Computed values

(10-10)-oriented cesium hexachlorostannate surface (space group P-3m1), 18.7 Å thick film | HISS | EA: 2.97 eV
(100)-oriented ordered In0.8Ga0.2As0.4Sb0.6 surface (space group Imm2), 8.9 Å thick film | HSE06 | EA: 3.77 eV
Pb7Se6Te (space group C2/m), (001) surface, 9.6 Å film | HISS | EA: 3.37 eV
(100)-oriented BaCaZnP2 surface (space group Cmc2_1), 4.2 Å thick film | HSE12s+SOC | EA: 1.43 eV
CsBi2F7, (100) slab, ≈7-Å-thick layer, indices in the ordered crystal's lattice basis | PBEsol | EA: 2.82 eV
MgCdS2 (space group Cm), (010) surface, 6.1 Å film | PBEsol | EA: 3.66 eV
ordered PtSe1.4Te0.6 (space group Cm), two-dimensional structure, 1 monolayer | HSE06+D3(BJ) (remark: doubtful: this k-mesh is coarse for a metal) | EA: 4.45 eV
(100)-oriented CsAlH2 surface (space group Cmcm), 5.9 Å thick film | PBEsol | EA: 1.23 eV
(110)-oriented ordered Sn0.25Si0.25Ge0.5 surface (space group Imm2), film thickness: 3.9 Å, termination: H | TASK | EA: 2.20 eV
(110)-oriented zinc germanium nitride surface (space group I-42d), 8.0 Å thick film | HSE06 | EA: 3.88 eV
(100)-oriented Cs2MgBr4 surface (space group I4/mmm), 8.0 Å thick film | r2SCAN | EA: 1.61 eV
ordered W0.5Mo0.5S2 (space group Cmm2), two-dimensional structure, 1 monolayer | r2SCAN+D3(BJ) | EA: 4.20 eV